{"compound": "Na2FeN2", "space_group": "Ibam, orthorhombic", "method": "PBEsol", "magnetic moment [Bohr magnetons per atom]": 0.00}
{"compound": "MnAlOsO6", "space_group": "P-421m, tetragonal", "method": "r2SCAN", "largest altermagnetic splitting between spin-up and spin-down bands [eV]": 0.31, "mean altermagnetic band splitting [eV]": 0.069, "energy of the lowest non-altermagnetic order relative to the lowest altermagnetic order [meV per magnetic atom]": 14.8}
{"compound": "BaFe2O3(OH)2·9H2O", "space_group": "P-1, triclinic", "method": "r2SCAN+rVV10", "mass density [g cm⁻³]": 2.53, "decomposition energy ΔEd (compound minus competing phases) [meV atom⁻¹]": 35, "E_coh [eV per atom]": 3.92}
{"compound": "(2 3 0) MgAl2SiN4 surface", "space_group": "Pmn21, orthorhombic", "method": "r2SCAN+rVV10", "γ_surf [J/m²]": 2.43}
{"compound": "Bi2InTe3", "space_group": "R-3m", "method": "r2SCAN+rVV10", "mass density [g cm⁻³]": 7.02, "decomposition energy ΔEd (compound minus competing phases) [meV atom⁻¹]": 42, "E_coh [eV per atom]": 2.80, "N(EF) [per eV per atom]": 0.12}
{"compound": "Co3PdSb4", "space_group": "P63/mmc, hexagonal", "method": "r2SCAN", "E_form [eV per atom]": -0.12}
{"compound": "Ta3Ni2Ga", "space_group": "P-3m1, trigonal", "method": "r2SCAN", "mass density [g cm⁻³]": 13.62, "decomposition energy ΔEd (compound minus competing phases) [meV atom⁻¹]": 148, "E_coh [eV per atom]": 6.18, "N(EF) [per eV per atom]": 0.60}
{"compound": "LaBiSnS5", "space_group": "Pmc21", "method": "r2SCAN+rVV10", "average volume per atom [Å³/atom]": 22.2}